DFT results

Q: What does r2SCAN give for a Zn atom (bonded to 4 O; 3.91 Å from the defect) at an O vacancy (charge +2; the missing O was bonded to 2 Ga and 1 Zn; nearest metals Ga at 1.6 Å, Zn at 1.9 Å, Zn at 2.5 Å, Ga at 2.8 Å and Zn at 3.1 Å) in amorphous InGaZnO4 (remark: such values missed their lab check; a learned potential made the glass; includes a lasting rearrangement of the glass)?
A: The ⁶⁷Zn quadrupolar coupling constant C_Q is -24.1 MHz and the EFG asymmetry parameter η is 0.61.